First-principles data

Si2H6 adsorbed on the Si-terminated TaSi2(10-12) surface precovered with 11.8 Si atoms/nm², 1.53 nm² cell
functional: r2SCAN+rVV10//rev-vdW-DF2
remark: the same calculation in rev-vdW-DF2 missed its lab check on clean surfaces; an adsorbate has partly split; it may split as it lands; it binds differently on the clean surface
change in adsorption energy from the clean surface (positive if weaker): 1.14 eV

SiH3SiH2SiH2 adsorbed on Si-terminated NbSi2(10-12) precovered with 9.1 Cl per nm², 1.53 nm² cell
functional: RPBE//rev-vdW-DF2
remark: the same calculation in rev-vdW-DF2 missed its lab check on clean surfaces; the surface itself rearranges; the layer rearranges into a higher form than its reference, and a lower one may exist; an adsorbed state may be short-lived; the layer has a lower arrangement that the search missed; the search may have missed a lower arrangement of the layer; may include a further rebuilding of the surface
change in adsorption energy from the clean surface (positive if weaker): 0.67 eV